DFT results

Formula & Symmetry & Case & Theory & Remark & net magnetic moment μ [μB/atom] \\
\hline
WReS₂Se₂ & #187 & - & PBE+D3(BJ) & - & 0.07 \\
ordered Sr₀.₅Ca₀.₅RuO₃ & #121 & +1% biaxial strain parallel to (001) & GGA-PBEsol & doubtful & 0.17 \\
MgCoO₂ & #166 & under an applied pressure of 8 GPa & r²SCAN & - & 0.75 \\
Fe₅Pt₃ & #229 & - & GGA-PBEsol & - & 1.97 \\